Task: estimate the HSE06 + one-dimensional multiphonon theory result for arsenic on the oxygen site in m-HfO₂ (O site, CN = 3 (Hf), d_avg = 2.08 Å, M = 0 μB (q = +1), 1 μB (q = 0)) (remark: it has rearranged away from the named sites; one charge is never the lowest (negative U); from an extrapolated curve; near or past the s-wave limit, so it only shows fast capture; depends on where the coupling is taken; such values missed their lab check badly, and real capture can be far faster).
Answer: electron capture cross section by direct multiphonon emission at 300 K for the defect in charge state +1 6.5e-14 cm², electron capture cross section by direct multiphonon emission at 150 K for the defect in charge state +1 1.1e-13 cm², electron capture cross section by direct multiphonon emission at 450 K for the defect in charge state +1 4.8e-14 cm², nonradiative electron capture coefficient at 300 K, direct multiphonon emission, for a center initially in charge state +1 6.1e-07 cm³/s and thermal activation energy of σ_n near 300 K, electron capture at q = +1 -0.02 eV

Task: estimate the HISS + one-dimensional multiphonon theory with HSE06 coupling result for interstitial Rh in 4H-SiC [P63mc] (net spin 1 μB at charge 0 and 0 μB at charge -1) (remark: the carrier changes its orbital on the way; from an extrapolated curve; other routes probably dominate; depends on where the coupling is taken; such values missed their lab check badly, and real capture can be far faster).
Answer: direct MPE hole capture cross section at 300 K (initial charge -1) 2.6e-19 cm²

Task: estimate the DD-r2SCAN + one-dimensional multiphonon theory with HSE06 coupling result for arsenic on the gallium site in wurtzite GaN (spin state with total moment 1 μB for defect charge +1 and 0 μB for defect charge 0) (remark: one charge is never the lowest (negative U); near or past the s-wave limit, so it only shows fast capture; such values missed their lab check badly, and real capture can be far faster).
Answer: electron capture cross section by direct multiphonon emission at 300 K for the defect in charge state +1 1.7e-12 cm²

Q: What does DD-r2SCAN + one-dimensional multiphonon theory with HSE06 coupling give for a missing oxygen atom in monoclinic Ga₂O₃ (O site surrounded by 4 Ga atoms averaging 2.01 Å away, m_tot(q = +2) = 0 μB, m_tot(q = +1) = 1 μB, q = +1 not in its ground-state configuration) (remark: one charge is never the lowest (negative U); from an extrapolated curve; near or past the s-wave limit, so it only shows fast capture; such values missed their lab check badly, and real capture can be far faster)?
A: The electron capture cross section by direct multiphonon emission at 300 K for the defect in charge state +2 is 8.9e-12 cm².

Task: estimate the DD-r2SCAN + one-dimensional multiphonon theory with HSE06 coupling result for a hydrogen interstitial complexed with lithium on the zinc site in InGaZnO₄ [P2/m, monoclinic] (cation-ordered cell, M = 1 μB at charge +1, M = 0 μB at charge 0) (remark: from an extrapolated curve; such values missed their lab check badly, and real capture can be far faster).
Answer: direct MPE hole capture cross section at 300 K (initial charge 0) 9.8e-15 cm²

Q: What does HISS + one-dimensional multiphonon theory with HSE06 coupling give for a missing oxygen atom complexed with phosphorus on the silicon site in α-quartz SiO₂ (M_tot = 0 μ_B at q = +1, M_tot = 1 μ_B at q = 0, metastable state at q = 0) (remark: the carrier changes its orbital on the way; from an extrapolated curve; such values missed their lab check badly, and real capture can be far faster)?
A: The electron capture cross section by direct multiphonon emission at 300 K for the defect in charge state +1 is 3.7e-14 cm².

Q: What does HSE06 + one-dimensional multiphonon theory give for a divacancy (V2) in diamond cubic Si (spin state with total moment 0 μB for defect charge 0 and 1 μB for defect charge -1) (remark: may be a broken-symmetry spin state; the spin is unsure; from an extrapolated curve; other routes probably dominate; such values missed their lab check badly, and real capture can be far faster)?
A: The direct MPE hole capture cross section at 300 K (initial charge -1) is 4.8e-21 cm², the direct MPE hole capture cross section at 150 K (initial charge -1) is 2.5e-24 cm², the direct MPE hole capture cross section at 450 K (initial charge -1) is 2.3e-19 cm², the direct multiphonon hole capture coefficient at 300 K for the defect in charge state -1 is 7.5e-14 cm³/s and the thermal activation energy of σ_p near 300 K, hole capture by the defect in charge state -1 is 0.27 eV.

Q: What does HSE06 + one-dimensional multiphonon theory give for tungsten on the hafnium site in ordered Hf₀.₅Zr₀.₅O₂ [Pc, monoclinic] (spin state with total moment 2 μB for defect charge -2 and 1 μB for defect charge -3) (remark: one charge is never the lowest (negative U); such values missed their lab check badly, and real capture can be far faster)?
A: The electron capture cross section by direct multiphonon emission at 300 K for the defect in charge state -2 is 2.3e-19 cm², the electron capture cross section by direct multiphonon emission at 150 K for the defect in charge state -2 is 3.8e-22 cm², the electron capture cross section by direct multiphonon emission at 450 K for the defect in charge state -2 is 3.3e-18 cm², the nonradiative electron capture coefficient at 300 K, direct multiphonon emission, for a center initially in charge state -2 is 2e-12 cm³/s and the thermal activation energy of σ_n near 300 K, electron capture at q = -2 is 0.20 eV.

Q: What does HISS + one-dimensional multiphonon theory with HSE06 coupling give for substitutional copper in diamond-cubic Ge (spin state with total moment 1 μB for defect charge -2 and 0 μB for defect charge -3) (remark: such values missed their lab check badly, and real capture can be far faster)?
A: The electron capture cross section by direct multiphonon emission at 300 K for the defect in charge state -2 is 2.1e-19 cm².

Q: What does HSE06 + one-dimensional multiphonon theory give for silver on the silicon site in β-Si₃N₄ (spin state with total moment 4 μB for defect charge +1 and 3 μB for defect charge 0) (remark: the spin is unsure; such values missed their lab check badly, and real capture can be far faster)?
A: The direct MPE hole capture cross section at 300 K (initial charge 0) is 1e-15 cm², the direct MPE hole capture cross section at 150 K (initial charge 0) is 1.5e-15 cm², the direct MPE hole capture cross section at 450 K (initial charge 0) is 8.5e-16 cm², the direct multiphonon hole capture coefficient at 300 K for the defect in charge state 0 is 1.2e-08 cm³/s and the thermal activation energy of σ_p near 300 K, hole capture by the defect in charge state 0 is -0.01 eV.

Q: What does HSE06 + one-dimensional multiphonon theory give for gold on the indium site in cubic InP [F-43m, cubic] (spin state with total moment 2 μB for defect charge 0 and 1 μB for defect charge -1) (remark: the spin is unsure; from an extrapolated curve; other routes probably dominate; such values missed their lab check badly, and real capture can be far faster)?
A: The direct MPE hole capture cross section at 300 K (initial charge -1) is 7.3e-16 cm², the direct MPE hole capture cross section at 150 K (initial charge -1) is 7.3e-17 cm², the direct MPE hole capture cross section at 450 K (initial charge -1) is 2.7e-15 cm², the direct multiphonon hole capture coefficient at 300 K for the defect in charge state -1 is 1e-08 cm³/s and the thermal activation energy of σ_p near 300 K, hole capture by the defect in charge state -1 is 0.09 eV.

Task: estimate the r2SCAN + one-dimensional multiphonon theory with HSE06 coupling result for ruthenium on the zirconium site in monoclinic ZrO₂ (M_tot = 1 μ_B at q = -3, M_tot = 0 μ_B at q = -4, metastable state at q = -4) (remark: one charge is never the lowest (negative U); it has rearranged away from the named sites; the repulsion is overstated; such values missed their lab check badly, and real capture can be far faster).
Answer: electron capture cross section by direct multiphonon emission at 300 K for the defect in charge state -3 8.9e-24 cm²

Task: estimate the r2SCAN + one-dimensional multiphonon theory with HSE06 coupling result for manganese on the silicon site in zinc-blende Si₀.₅Ge₀.₅ (ordered compound, not a random alloy, M_tot(q = +1) = 2 μB, M_tot(q = 0) = 3 μB) (remark: may be a broken-symmetry spin state; one charge would lose its carrier to a band; such values missed their lab check badly, and real capture can be far faster).
Answer: direct MPE hole capture cross section at 300 K (initial charge 0) 1.1e-17 cm²

Task: estimate the HISS + one-dimensional multiphonon theory with HSE06 coupling result for substitutional beryllium in C [Fd-3m, cubic] (spin state with total moment 1 μB for defect charge -1 and 0 μB for defect charge -2) (remark: from an extrapolated curve; other routes probably dominate; such values missed their lab check badly, and real capture can be far faster).
Answer: direct MPE hole capture cross section at 300 K (initial charge -2) 2.1e-21 cm²

Task: estimate the DD-r2SCAN + one-dimensional multiphonon theory with HSE06 coupling result for silver on the titanium site in rutile (TiO₂) (spin state with total moment 1 μB for defect charge -2 and 0 μB for defect charge -3) (remark: depends on the cell's size; such values missed their lab check badly, and real capture can be far faster).
Answer: electron capture cross section by direct multiphonon emission at 300 K for the defect in charge state -2 1.6e-17 cm²

Task: estimate the HSE06 + one-dimensional multiphonon theory result for P on O's site in α-Al2O3 [R-3c] (net spin 0 μB at charge +3 and 1 μB at charge +2, in a metastable form at charge +3) (remark: it has rearranged away from the named sites; one charge is never the lowest (negative U); the repulsion is overstated; such values missed their lab check badly, and real capture can be far faster).
Answer: direct MPE hole capture cross section at 300 K (initial charge +2) 9.8e-22 cm², direct MPE hole capture cross section at 150 K (initial charge +2) 1.9e-23 cm², direct MPE hole capture cross section at 450 K (initial charge +2) 7.6e-21 cm², direct multiphonon hole capture coefficient at 300 K for the defect in charge state +2 7.8e-15 cm³/s and thermal activation energy of σ_p near 300 K, hole capture by the defect in charge state +2 0.14 eV